DFT results

lead zinc telluride Pb<sub>3</sub>Zn<sub>2</sub>Te<sub>5</sub> in No. 166; HSE06 (remark: doubtful: it includes the strain energy of another functional's geometry); formation energy per atom -0.35 eV per atom
Ti-W-Al compound Ti<sub>2</sub>WAl in No. 123; PET-MAD-S 1.6 (machine-learned potential); formation energy per atom -0.26 eV per atom
Sr<sub>2</sub>SiTeSe<sub>3</sub> in No. 11; PET-MAD-S 1.6 (machine-learned potential); formation energy per atom -1.52 eV per atom
cobalt nickel gallium antimonide Co<sub>2</sub>Ni<sub>2</sub>GaSb in No. 187; r2SCAN (remark: doubtful: it includes the strain energy of another functional's geometry); formation energy per atom 0.03 eV per atom
Hf<sub>2</sub>SnGeO<sub>8</sub> in No. 65; PBEsol; formation energy per atom -2.67 eV per atom
Sn<sub>2</sub>BO<sub>3</sub>Br in No. 150; PBEsol; formation energy per atom -1.68 eV per atom
Hg2SeTe in Pmmn; HSE06 (remark: doubtful: it includes the strain energy of another functional's geometry); formation energy per atom -0.07 eV per atom
zinc mercury selenide Zn<sub>5</sub>HgSe<sub>6</sub> in No. 1; LDA (remark: doubtful: it includes the strain energy of another functional's geometry); formation energy per atom -0.43 eV per atom
δ-Al<sub>3</sub>Ni<sub>2</sub>; r2SCAN; formation energy per atom -0.65 eV per atom; vs measured: formation enthalpy -67.5 kcal/mol (298 K)
ZnPo in No. 216; HSE06; formation energy per atom -0.39 eV per atom
Pb2CdSn3S6 in C2/m; PET-MAD-S 1.6 (machine-learned potential); formation energy per atom -0.56 eV per atom
zirconium nickel arsenide ZrNi<sub>2</sub>As<sub>2</sub> in No. 139; r2SCAN; formation energy per atom -0.58 eV per atom